Simulation summary

LaAlSi2 (P-3m1), (10-13) surface | r²SCAN | work function 3.94 eV
Sr3GeBr2 (C2/m) | HSE | calculated E$_{g}$^dir 0.96 eV
orthorhombic FeBeB (Cmcm) | r²SCAN | magnetic moment 0.00 μB per atom
tetragonal Cu$_{3}$AsS$_{4}$ (I$\bar{4}$2m) | HSE | magnetic moment 0.00 μB per atom
(10$\bar{1}$) triclinic Rb$_{2}$Sb$_{4}$S$_{7}$ surface (P$\bar{1}$) | r2SCAN+rVV10 | VBM depth below vacuum 4.60 eV
rhombohedral Tl$_{2}$BaTe$_{2}$ (R$\bar{3}$m) | HSE | calculated E$_{g}$^dir 2.22 eV | calculated band gap including spin-orbit coupling 1.56 eV
monoclinic CaLaMgTaO$_{6}$ (Pc) | r²SCAN | ΔE$_{f}$ -3.40 eV per atom
(11$\bar{2}$0) hexagonal ThNi$_{2}$H$_{6}$ surface (P6/mmm), non-spin-polarized | r²SCAN | surface energy σ 1.10 J m-2
monoclinic CsLi$_{2}$(OH)$_{3}$ (P2$_{1}$/m) | HSE | ΔE$_{f}$ -1.52 eV per atom
monoclinic KSbS$_{2}$ (C2/c) | r²SCAN | mass density 3.13 g/cm³ | energy relative to competing phases -30 meV atom⁻¹ | cohesive energy (E$_{coh}$) 3.20 eV per atom; vs experimental value: density = 3.19 g/cm³ (direct density measurement)
monoclinic Zn$_{3}$Al$_{2}$Te$_{6}$ (C2) | HSE | calculated E$_{g}$^dir 2.32 eV
orthorhombic TiCoSi (Pnma), non-spin-polarized | r²SCAN | ΔE$_{f}$ -0.76 eV per atom
tetragonal NbNi$_{15}$Sb$_{4}$ (P4/mmm) | r²SCAN | ΔE$_{f}$ -0.12 eV per atom
Sr4LaO(BO3)3 (Cm), (130) surface | r²SCAN | surface energy σ 0.89 J m-2
cubic YPtSb (F$\bar{4}$3m), element: Y | an NMR calculation (GIPAW in PBEsol) | largest span of ⁸⁹Y's shielding 0 ppm
tetragonal EuIr$_{2}$Ge$_{2}$ (I4/mmm) | r²SCAN (remark: the magnetic order is undecided) | maximum atomic magnetic moment μ$_{max}$ 6.74 Bohr magnetons | J$_{s}$ 0.88 T | abs((N_↑ − N_↓)/(N_↑ + N_↓)) at E$_{F}$ 46 % | energy change from FM to the most stable non-FM ordering 4 meV per magnetic atom
NbV3O8 (P2/m) | HSE | ΔE$_{f}$ -2.67 eV per atom
hexagonal CaRh$_{3}$B$_{2}$ (P6/mmm) | the RPA on a reaction (on r2SCAN's orbitals) | RPA energy release (−ΔE) for the N$_{2}$ uptake reaction 2.60 eV per molecule
(311) cubic Ti$_{2}$C surface | r²SCAN | surface energy σ 2.63 J m-2
hexagonal ZnTe (P6$_{3}$mc) | r2SCAN+rVV10 | ΔE$_{f}$ -0.53 eV per atom; vs experimental value: ZnTe (F-43m): formation enthalpy = -28.1 kcal/mol (298 K)
(01$\bar{1}$2) rhombohedral PbCdF$_{6}$ surface (R$\bar{3}$) | r²SCAN | surface energy σ 0.35 J m-2
(100) orthorhombic MgSiN$_{2}$ surface (Pna2$_{1}$) | r²SCAN | surface energy σ 2.10 J m-2
(151) monoclinic LiNi$_{3}$AlO$_{5}$ surface (C2/m) | r2SCAN+U | VBM depth below vacuum 5.21 eV
orthorhombic Ca$_{5}$Se$_{4}$S (Immm) | diffusion Monte Carlo on cohesion (with LDA's fixed nodes) | diffusion Monte Carlo cohesive energy 4.55 eV per atom
La2InGe2 (P4/mbm) | r²SCAN | ΔE$_{f}$ -0.87 eV per atom
P2O5 (Fdd2) | HSE | calculated E$_{g}$ 7.63 eV; vs experimental value: P2O5 (amorphous): optical gap = 8.6 eV (UV absorption edge)
Ca2GeSiN4 (I-42m) | AFQMC on the volume (with the RPA's size correction) | B$_{0}$ (AFQMC) 144.9 GPa | AFQMC equilibrium volume 13.20 Å³/atom | relative change in cell volume on going from DFT to auxiliary-field QMC 0.8 %
orthorhombic Ti$_{3}$S (Cmcm), compare: mixture | GGA-PBEsol | GGA-PBEsol atomic volume 14.55 Å³/atom | PBEsol formation energy -0.938 eV per atom
orthorhombic PdSn$_{4}$ (Ccce) | GGA-PBEsol | shear modulus G 26 GPa | modulus of elasticity in tension 69 GPa
orthorhombic CaAu (Cmcm) | r²SCAN | mass density 7.81 g/cm³ | energy relative to competing phases -43 meV atom⁻¹ | cohesive energy (E$_{coh}$) 3.60 eV per atom | D(E$_{F}$) 0.63 per eV per atom
trigonal Ta$_{3}$Fe$_{8}$Ga (P3m1) | r²SCAN | magnetic moment 1.31 μB per atom
tetragonal MgZnS$_{2}$ (P$\bar{4}$m2) | the RPA on the bulk modulus (on r2SCAN's orbitals) | B$_{RPA}$ 69.2 GPa